[GGA-PBEsol] NaSrAu₂ (space group Fm-3m, No. 225): calculated band gap = 0.00 eV